GaZnKCl₄ (P2₁/m); r2SCAN+rVV10; formation energy: -1.49 eV per atom
GaIr₂LaSi (I4mm); DFT (r2SCAN); wavelength (dip in reflectance): 480 nm; reflectance (dip in reflectance): 41 %